- Mg₂SiZn in Amm2, No. 38: DFT-r2SCAN ω_p 5.83 eV, v_F,rms 9.86 ×10⁵ m/s, product of electrical resistivity ρ and carrier mean free path λ 14.8 ×10⁻¹⁶ Ω m², plasma frequency along the direction where it is lowest 4.91 eV, ω_p,max 6.55 eV, ρ × λ (best axis) 11.9 ×10⁻¹⁶ Ω m²
- CuGeMg₂Se₄ in I4̄2m, No. 121: r²SCAN+rVV10 ω_p 2.05 eV, v_F,rms 3.10 ×10⁵ m/s, product of electrical resistivity ρ and carrier mean free path λ 38.3 ×10⁻¹⁶ Ω m², plasma frequency along the direction where it is lowest 0.91 eV, ω_p,max 2.42 eV, ρ × λ (best axis) 27.9 ×10⁻¹⁶ Ω m²
- B₄Ir₃Rh₃Y₂ in P2/m, No. 10: DFT-r2SCAN ω_p 4.40 eV, v_F,rms 5.55 ×10⁵ m/s, product of electrical resistivity ρ and carrier mean free path λ 15.0 ×10⁻¹⁶ Ω m², plasma frequency along the direction where it is lowest 2.80 eV, ω_p,max 6.47 eV, ρ × λ (best axis) 7.32 ×10⁻¹⁶ Ω m²
- Hf₃N₂Zr₅ in Ibam, No. 72: DFT-r2SCAN ω_p 3.19 eV, v_F,rms 2.97 ×10⁵ m/s, product of electrical resistivity ρ and carrier mean free path λ 15.2 ×10⁻¹⁶ Ω m², plasma frequency along the direction where it is lowest 2.30 eV, ω_p,max 4.07 eV, ρ × λ (best axis) 9.75 ×10⁻¹⁶ Ω m²